DFT results

At the r2SCAN level, the Rb-Ca-Bi compound RbCaBi in P4/nmm shows a magnetization M of 0.0 μB/atom.

At the r2SCAN level, CsVBr3 in P63/mmc (bands: r2scan) shows a frontier d-electron bandwidth W of 2.17 eV, a largest transfer integral within the frontier d-band manifold of 0.502 eV and a variation in orbital energy among the frontier d orbitals of 0.09 eV.

At the r2SCAN level, the V-Fe-Pt compound V2FePt3 in Cmmm shows a ferromagnetic stabilization energy relative to the lowest competing magnetic order of -193 meV per magnetic atom.

According to r2SCAN, actinium manganese silicide (AcMnSi) in P63/mmc has a maximum local moment m_max of 3.85 Bohr magnetons, a saturation magnetization of 0.00 T, an absolute DOS spin polarization at E_F of 0.0 % and a ferromagnetic stabilization energy relative to the lowest competing magnetic order of -71 meV per magnetic atom.

At the r2SCAN level, lithium uranium fluoride (Li2UF7) in R3m (remark: the magnetic order is undecided) shows a maximum local moment m_max of 0.86 Bohr magnetons, a saturation magnetization of 0.06 T and a ferromagnetic stabilization energy relative to the lowest competing magnetic order of 0.0 meV per magnetic atom.

According to r2SCAN, sodium actinium rhenium oxide (NaAc2ReO6) in Fm-3m has a density of 9.36 g/cc, an E_compound − E_competing phases of 113 meV atom⁻¹, an E_coh per atom of 5.98 eV/atom and a density of states at the Fermi level of 0.38 per eV per atom.

At the r2SCAN+rVV10 level, cubic double perovskite Ba2LuBiO6 shows an average volume per atom of 15 Å³ per atom.

According to r2SCAN+rVV10, RbCd3As3 in Pm-3n has a calculated energy gap of 0.0 eV.

According to r2SCANh, potassium lithium sulfide (KLiS) in P4/nmm has an average volume per atom of 21 Å³ per atom.

At the PBE level, Al1 Ba1 Li1 O4 Sr1 in Cmc21 shows a magnetization M of 0.0 μB/atom.

At the PBE level, scandium titanium nickel silicide (Sc2TiNi2Si3) in Cmcm shows a density of 4.65 g/cc, an E_compound − E_competing phases of 33 meV atom⁻¹, an E_coh per atom of 5.42 eV/atom and a density of states at the Fermi level of 0.68 per eV per atom.

At the r2SCAN+rVV10 level, cesium gallium selenide (CsGaSe3) in P21/c shows a ΔE for loss of solid elemental Se of -0.02 eV per Se atom and a weight loss as selenium in the first decomposition step of 18.0 %.

At the PBE level, the Nb-Os compound NbOs in Pm-3m shows an average volume per atom of 16 Å³ per atom.

At the r2SCAN+rVV10 level, Ce1 Cl4 Cs2 F2 in C2/m shows a calculated energy gap of 2.0 eV.

At the r2SCAN+rVV10 level, cesium gold oxide (CsAuO2) in Cmcm shows an average volume per atom of 24 Å³ per atom.

At the r2SCAN level, lutetium boride (Lu3B16) in Amm2 shows an average volume per atom of 10 Å³ per atom.